Compound  System  Method  Remark  ΔH_298K for the reaction [eV]
reaction Ru(tmm)(CO)3(g) + 6 O2(g) → Ru(s) + 5 CO2(g) + 2 CO(g) + 3 H2O(g)  tmm: trimethylenemethane  ωB97M(2) with measured sublimation enthalpies  the same calculation in ωB97M-V missed its lab check  -25.29
reaction Mo(CH2CHCH2)Cp(CO)2(g) + 7 O2(g) → Mo(s) + 6 CO2(g) + 4 CO(g) + 5 H2(g)  -  ωB97M-V with measured sublimation enthalpies  this method missed its lab check  -27.21
the reaction Ni(iPr-amd)2(g) + Al(CH3CH(CH2)CH3)3(g) → NiAl(s) + 2 CH3CH(CH3)NC(CH3)NC(CH3)CH3(g) + 3 CH3C(CH2)CH3(g) + 5/2 H2(g)  iPr-amd: N,N'-diisopropylacetamidinate  ωB97M-V with measured sublimation enthalpies and rev-vdW-DF2's formation energy of the solid  this method missed its lab check  1.36
reaction 1/2 [ScCl3]2(g) + 12 Al(CH3)2Cl(g) → Al3Sc(s) + 6 Al(CH3)Cl2(g) + 3 AlCl(g) + 18 CH3(g)  -  ωB97M-V with measured sublimation enthalpies and rev-vdW-DF2's formation energy of the solid  this method missed its lab check  37.08
reaction WOF4(g) + 5 SiH3N(CH3)2(g) → WSi2(s) + 5 CH3NCH2(g) + 2 SiF2(g) + SiO(g) + 10 H2(g)  -  CCSD(T) with measured sublimation enthalpies and rev-vdW-DF2's formation energy of the solid  -  5.86
reaction Ti(CH3)2Cp2(g) + SiHCl3(g) + 5 H2(g) → TiSi(s) + 6 C2H4(g) + 3 HCl(g)  -  ωB97M-V with measured sublimation enthalpies and rev-vdW-DF2's formation energy of the solid  this method missed its lab check  2.91
reaction Ni(Me-amd)2(g) + 2/5 (CH3)3CNH2(g) → Ni(s) + 16/5 CH3NHCHCH2(g) + 3/5 N2(g)  Me-amd: N,N'-dimethylacetamidinate  CCSD(T) with measured sublimation enthalpies  -  1.18
reaction Pt(acac)2(g) + 5 H2(g) → Pt(s) + 4 CO(g) + 6 CH4(g)  acac: acetylacetonate  CCSD(T) with measured sublimation enthalpies  -  -3.19
reaction Co(EtCp)2(g) + 28 H2O(g) → Co(s) + 14 CO2(g) + 37 H2(g)  -  ωB97M-V with measured sublimation enthalpies  this method missed its lab check  11.70
reaction ScCp3(g) + 9/2 SiH2I2(g) → ScSi(s) + 7/2 SiI2(g) + 15/2 C2H2(g) + 9/2 H2(g) + 2 I(g)  -  ωB97M(2) with measured sublimation enthalpies and rev-vdW-DF2's formation energy of the solid  the same calculation in ωB97M-V missed its lab check  24.27
reaction Co(iPr-dad)2(g) + SiH3N(CH3)2(g) → CoSi(s) + iPr-dad(g) + CH3CH(CH3)NCCHNC(CH3)CH3(g) + CH3NCH2(g) + 3 H2(g)  iPr-dad: 1,4-diisopropyl-1,4-diazabutadiene  ωB97M(2) with measured sublimation enthalpies and rev-vdW-DF2's formation energy of the solid  the same calculation in ωB97M-V missed its lab check  2.29
reaction 5 Ti(CH3)2Cp2(g) + 9 SiH2I2(g) → Ti5Si3(s) + 10 CpH(g) + 6 SiHI3(g) + 5 C2H4(g) + 6 H2(g)  -  ωB97M(2) with measured sublimation enthalpies and rev-vdW-DF2's formation energy of the solid  the same calculation in ωB97M-V missed its lab check  7.27